DFT results

* CsK3S2 in P-4m2: r2SCAN+rVV10 main component V$_{zz}$ of the EFG tensor at Cs -2.87 ×10²¹ V/m², Cs quadrupolar asymmetry parameter η$_Q$ 0.00, Cs quadrupolar coupling constant C$_Q$ (absolute value) 0.238 MHz, highest-frequency Cs NQR line 0.051 MHz, main component V$_{zz}$ of the EFG tensor at S 1.79 ×10²¹ V/m², S quadrupolar asymmetry parameter η$_Q$ 0.99
* KFeZrSe$_3$ in P2$_1$/m: r2SCAN+rVV10 average QTAIM atomic volume of K 20.9 Å^3, average QTAIM atomic volume of Fe 13.4 Å^3, average QTAIM atomic volume of Zr 13.7 Å^3, average QTAIM atomic volume of Se 32.8 Å^3